Simulation summary

CaBeNH [P3m1, #156] by PBEsol+D3(BJ) -> direction-averaged hole mass m$_h$ (harmonic mean) 0.374 m_0
In3AlAs2Sb2 [P-4m2] by MACE-MPA-0 (machine-learned potential) -> lowest zone-center optical phonon frequency (negative if imaginary) 41.41 cm^-1
Ca3FeRuSe8 [R3m] by DFT-LDA -> near-Fermi-level density of states (DOS, window half-width ≈ 0.4 eV) 0.597 states/eV per atom, DOS spin polarization near E$_F$ -3.22 %, maximum site-projected spin moment 2.844 μB
CsLaGe2O6 [P4/mmm], on the lattice of CsLaSn2O6 by HSE06 hybrid DFT -> computed E$_{gap}$ 0.00 eV
Os$_2$Rh$_5$Cu [I4/mmm, #139] by PET-OMat-S (machine-learned potential) -> G$_H$ 129.3 GPa, E$_{VRH}$ 331.6 GPa, elastic tensor component C$_{11}$ 461.9 GPa, elastic tensor component C$_{12}$ 111.4 GPa, elastic tensor component C$_{13}$ 183.7 GPa, elastic tensor component C$_{33}$ 397.9 GPa
La2Lu2SiGeO [Cmmm] by HSE06 hybrid DFT -> near-Fermi-level density of states (DOS, window half-width ≈ 0.4 eV) 0.596 states/eV per atom
Cs$_2$InSb [P2$_1$/m, #11], -0.5% [010] uniaxial strain by r2SCAN meta-GGA -> direction-averaged hole mass m$_h$ (harmonic mean) 1.243 m_0, strain energy per atom 0.105 meV per atom, uniaxial stress (tension positive) -0.136 GPa
C$_7$H$_5$AtO$_2$ [P2$_1$, #4] by rVV10 -> lowest zone-center optical phonon frequency (negative if imaginary) 26.08 cm^-1